We ran PBEsol on HfO2: monoclinic HfO2 with 1 Si and 2 H added, and 1 Hf and 1 O removed, in charge state −2, structure 7dcc91 and found that its energy relative to the starting structure is -0.85 eV. When Si: silicon with 1 B added and 2 Si removed, structure 7cc70e is calculated with PBEsol, the energy relative to the starting structure is -2.93 eV. When SiC: 4H-SiC with 1 N added, and 1 C and 1 Si removed, in charge state −1, structure 9a9a6d is calculated with PBEsol, the energy relative to the starting structure is -0.36 eV. When SiO2: α-quartz with 2 O added, structure a4a581 is calculated with PBEsol, the energy relative to the starting structure is -1.04 eV. We ran PBEsol on C: diamond with 1 C and 3 H added, in charge state +1, structure 53ca7d and found that its energy relative to the starting structure is -1.38 eV. When MgO: MgO with 1 C, 1 O and 3 H added, and 1 Mg removed, in charge state +1, structure d65815 is calculated with r²SCAN, the energy relative to the starting structure is 0.43 eV. When InSe: monolayer InSe with 2 O and 1 H added, and 1 In and 1 Se removed, structure fe48e6 is calculated with r²SCAN, the energy relative to the starting structure is -0.37 eV. When WS2: monolayer WS2 with 3 W removed, structure 15ce6c is calculated with PBEsol, the energy relative to the starting structure is -0.38 eV. When Al2O3: α-Al2O3 with 4 N added and 2 O removed, in charge state −2, structure 01bd7c is calculated with PBEsol, the energy relative to the starting structure is -0.68 eV. When Cu: the Cu(111) surface with 3 O and 3 H added, structure 75ffc4 is calculated with PBEsol, the energy relative to the starting structure is -0.25 eV. We ran PBEsol on BN: monolayer hexagonal BN with 1 C, 1 N and 1 H added, structure 6bc74e and found that its energy relative to the starting structure is -0.65 eV. When AlN: AlN with 1 B, 1 Sc and 1 H added, and 2 Al removed, in charge state −1, structure 5a7275 is calculated with PBEsol, the energy relative to the starting structure is -1.83 eV.